| Crystal | Symmetry | Method | Volume [Å³/atom] |
|---|---|---|---|
| scandium zirconium nitride ScZr₃N | Pm3̄m | r2SCAN | 19.1 |
| Cs₃Bi₇O₉Te₃ | P6₃cm | r2SCAN | 32.7 |
| zirconium nitride Zr₃₅N₃₆ | P6̄m2 | r2SCAN | 12.2 |
| intermetallic BaLa₃Zn₄ | Im3̄m | r2SCAN | 27.9 |
| Cs₃Ta₂As₄O₁₂Cl | P3̄ | r2SCAN | 20.8 |
| Y₃N₂F₂ | R3̄m | r2SCAN+rVV10 | 14.0 |
| zirconium aluminum carbide Zr₆AlC₄ | Cmcm | r2SCAN | 15.4 |
| YTaNb₂₆V₂₆C₅₄ | P3̄m1 | PBEsol | 10.0 |
| zirconium germanide Zr₅Ge₃ | P6₃/mcm | r2SCAN | 19.9 |
| Ti₃GeN | Cmcm | r2SCAN | 13.4 |
| Ca₁₅Al₄Sb₆Te₁₂ | C2/m | r2SCAN+rVV10 | 31.0 |
| intermetallic Rh₂GaBi | P4/nmm | r2SCAN | 19.9 |